Calculated properties

compound  system  theory  remark  Bader charge on the reacting Ga atom in the transition state [e]  Bader charge on the reacting F atom in the transition state [e]  Bader charge on the reacting H atom in the transition state [e]
GaN (0001) slab carrying 0.75 F per top Ga  ligand transfer F* + Hhfac → hfac* + HF, which hands hfac to a top Ga atom (originally bonded to 3 N and 3 F), 1.40 nm² cell  r2SCAN+rVV10  the polar slab has an unscreened field  1.87  -0.75  0.76